Calculated properties

TiN(111), with a full layer of O in the places of the next N, after adsorbing 12.9 Cl per nm², removal of one surface atom as TiCl4(g), 0.93 nm² surface cell by RPBE//r²SCAN+rVV10 (remark: not checked against measurements; a rebuilt layer, which a real surface needn't reach; an upper bound) -> removal energy (at the easiest site found, with any ligands taken from the surface) -0.83 eV
sinoite (disilicon dinitride oxide), hydrogen-phosphorus pair (H(i)–P(Si)), charge -1, spin 1/2, about C1 symmetry, nucleus: Si with 1 O at 1.62 Å and 3 N at 1.72 to 1.73 Å, 2.74 Å from the atom with the most spin by DD-PBE0 on HSE06 geometries (remark: this charge is never the stable one; the isotropic part lacks core polarization) -> isotropic ²⁹Si hyperfine coupling a -8.96 MHz, axial ²⁹Si hyperfine coupling b (A∥ = a + 2b) -0.88 MHz